Computed values

WMn$_4$Al (F$\bar{4}$3m) was studied in HSE06 (remark: doubtful), where its B$_0$ equals 92 GPa.